Computed values

Q: What does r²SCAN give for the H_i defect in Ga2MgGeN4 (#121) (remark: may include the filling of a band)?
A: The binding energy of a single interstitial H atom is -2.50 eV.

Task: estimate the r²SCAN result for the H_i defect in Ti5Si (#155).
Answer: binding energy of a single interstitial H atom 0.45 eV, relaxation volume Ω_rel of an interstitial hydrogen atom 3.5 Å³ and change in total cell magnetisation on addition of one hydrogen atom 0.36 μ_B

Task: estimate the r²SCAN result for the H_i defect in Co5Fe6Mn (#65).
Answer: binding energy of a single interstitial H atom -0.31 eV and relaxation volume Ω_rel of an interstitial hydrogen atom 1.8 Å³

Task: estimate the r²SCAN result for the H_i defect in A15 AlNb3.
Answer: binding energy of a single interstitial H atom 0.43 eV, relaxation volume Ω_rel of an interstitial hydrogen atom 3.2 Å³ and change in total cell magnetisation on addition of one hydrogen atom 0.00 μ_B

Task: estimate the r²SCAN result for the H_i defect in Sc8C4N (#166).
Answer: binding energy of a single interstitial H atom 1.25 eV, relaxation volume Ω_rel of an interstitial hydrogen atom -2.3 Å³ and change in total cell magnetisation on addition of one hydrogen atom -0.95 μ_B

Task: estimate the r²SCAN result for the H_i defect in CoTbGe (#62) (remark: 4f moments left out).
Answer: binding energy of a single interstitial H atom 0.28 eV, relaxation volume Ω_rel of an interstitial hydrogen atom 2.0 Å³ and change in total cell magnetisation on addition of one hydrogen atom 0.18 μ_B

Task: estimate the r²SCAN result for interstitial H in HfZrAs (Pnnm).
Answer: binding energy of a single interstitial H atom 0.72 eV, relaxation volume Ω_rel of an interstitial hydrogen atom 0.9 Å³ and change in total cell magnetisation on addition of one hydrogen atom 0.00 μ_B

Task: estimate the r²SCAN result for the H_i defect in Cu4MgGd (#216).
Answer: binding energy of a single interstitial H atom -0.06 eV, relaxation volume Ω_rel of an interstitial hydrogen atom 3.1 Å³ and change in total cell magnetisation on addition of one hydrogen atom 0.11 μ_B

Task: estimate the r²SCAN result for interstitial H in MnNi15Zn4 (P4/mmm).
Answer: binding energy of a single interstitial H atom 0.34 eV, relaxation volume Ω_rel of an interstitial hydrogen atom 1.9 Å³, change in total cell magnetisation on addition of one hydrogen atom -0.67 μ_B and net moment loss −ΔM on addition of one H atom 0.67 μ_B

Task: estimate the r²SCAN result for the H_i defect in ordered Hf0.5Ti1.5C (#164).
Answer: binding energy of a single interstitial H atom 1.12 eV, relaxation volume Ω_rel of an interstitial hydrogen atom 2.2 Å³ and change in total cell magnetisation on addition of one hydrogen atom 3.19 μ_B

Q: What does r²SCAN give for interstitial H in Ni3B (Pnma)?
A: The binding energy of a single interstitial H atom is -0.02 eV, the relaxation volume Ω_rel of an interstitial hydrogen atom is 2.0 Å³ and the change in total cell magnetisation on addition of one hydrogen atom is 0.00 μ_B.

Q: What does r²SCAN+rVV10 give for interstitial H in In4As3P (P-43m) (remark: may include the filling of a band)?
A: The binding energy of a single interstitial H atom is -1.48 eV.

Q: What does r²SCAN+rVV10 give for the H_i defect in BeCdTe2 (#33) (remark: may include the filling of a band)?
A: The binding energy of a single interstitial H atom is -1.84 eV.

Task: estimate the r²SCAN result for the H_i defect in AgCu7 (#225).
Answer: binding energy of a single interstitial H atom -0.27 eV, relaxation volume Ω_rel of an interstitial hydrogen atom 2.7 Å³ and change in total cell magnetisation on addition of one hydrogen atom 0.00 μ_B

Task: estimate the r²SCAN result for the H_i defect in AlNb3C2 (#194).
Answer: binding energy of a single interstitial H atom -0.25 eV, relaxation volume Ω_rel of an interstitial hydrogen atom 0.3 Å³ and change in total cell magnetisation on addition of one hydrogen atom 0.00 μ_B

Task: estimate the GGA-PBEsol result for the H_i defect in ZrGe2 (#63).
Answer: binding energy of a single interstitial H atom -0.87 eV, relaxation volume Ω_rel of an interstitial hydrogen atom 4.2 Å³ and change in total cell magnetisation on addition of one hydrogen atom 0.00 μ_B

Task: estimate the GGA-PBEsol result for the H_i defect in TaSc5N6 (#12).
Answer: binding energy of a single interstitial H atom -1.51 eV, relaxation volume Ω_rel of an interstitial hydrogen atom 3.3 Å³ and change in total cell magnetisation on addition of one hydrogen atom 0.00 μ_B

Q: What does r²SCAN give for the H_i defect in Cu9Mg2Sr (#194)?
A: The binding energy of a single interstitial H atom is -0.17 eV, the relaxation volume Ω_rel of an interstitial hydrogen atom is 3.8 Å³ and the change in total cell magnetisation on addition of one hydrogen atom is 0.00 μ_B.

Task: estimate the r²SCAN result for the H_i defect in CuMg11Sr (#12).
Answer: binding energy of a single interstitial H atom 0.19 eV, relaxation volume Ω_rel of an interstitial hydrogen atom 1.4 Å³ and change in total cell magnetisation on addition of one hydrogen atom 0.00 μ_B

Q: What does r²SCAN give for the H_i defect in Zr3ScN4 (#221)?
A: The binding energy of a single interstitial H atom is -1.50 eV, the relaxation volume Ω_rel of an interstitial hydrogen atom is 3.0 Å³ and the change in total cell magnetisation on addition of one hydrogen atom is 0.00 μ_B.

Task: estimate the r²SCAN result for the H_i defect in Ga5Mn2Sc (#139).
Answer: binding energy of a single interstitial H atom -0.63 eV, relaxation volume Ω_rel of an interstitial hydrogen atom 3.1 Å³ and change in total cell magnetisation on addition of one hydrogen atom 0.14 μ_B

Q: What does r²SCAN give for the H_i defect in Pt4Sr2Si2As (#119)?
A: The binding energy of a single interstitial H atom is -0.30 eV and the relaxation volume Ω_rel of an interstitial hydrogen atom is 14.3 Å³.

Q: What does r²SCAN give for the H_i defect in Pd5LaGe3 (#63)?
A: The binding energy of a single interstitial H atom is -0.13 eV, the relaxation volume Ω_rel of an interstitial hydrogen atom is 3.3 Å³ and the change in total cell magnetisation on addition of one hydrogen atom is 0.00 μ_B.

Q: What does r²SCAN+rVV10 give for interstitial H in In2SbTe (P4/mmm)?
A: The binding energy of a single interstitial H atom is -0.65 eV, the relaxation volume Ω_rel of an interstitial hydrogen atom is 11.0 Å³ and the change in total cell magnetisation on addition of one hydrogen atom is 0.00 μ_B.